SiMe3(OH) adsorbed on Ru(0001), with a quarter layer of O in hcp hollows (2×2), coverage 0.99 per nm², intact by r2SCAN+rVV10 (remark: not checked against measurements) => adsorption energy, defined as E(adsorbate/surface) − E(surface) − E(free adsorbate) -1.33 eV
surface reaction IrH(ads) → Ir(ads) + H(ads) on Ir(111) by RPBE//rev-vdW-DF2 (remark: this method puts whole depositions too far uphill) => reaction energy E_rxn, non-interacting separate adsorbates 0.11 eV